Simulation summary

With r²SCAN, we obtain for a Zn atom (bonded to 4 O; 3.10 Å from the defect) at an O vacancy holding two H (charge 0; as two H on metals; the missing O was bonded to 1 In and 3 Zn; nearest metals Zn at 2.1 Å, Zn at 2.1 Å, Zn at 2.3 Å, In at 2.3 Å and Zn at 3.2 Å) in In-Zn-O in the amorphous phase (In:Zn at. ratio 1:3) (remark: such values missed their lab check; a learned potential made the glass) a quadrupole coupling C_Q of ⁶⁷Zn of 23.1 MHz and a field-gradient asymmetry η of 0.67.

Calculations on the ligand-exchange pathway from NbCl5 + BH3 to NbHCl4 + BH2Cl in the gas phase with collision-limit rate theory on PW6B95-D3(BJ)//ωB97X-D3(BJ) (remark: not checked against measurements; no saddle was found, and the real rate may be far lower) yield a log10 of an upper bound on the rate constant in cm³ molecule⁻¹ s⁻¹ (100 °C, high-pressure limit) of -9.3, a log10 of an upper bound on the rate constant in cm³ molecule⁻¹ s⁻¹ (200 °C, high-pressure limit) of -9.2, a log10 of an upper bound on the rate constant in cm³ molecule⁻¹ s⁻¹ (300 °C, high-pressure limit) of -9.2 and a log10 of an upper bound on the rate constant in cm³ molecule⁻¹ s⁻¹ (400 °C, high-pressure limit) of -9.1.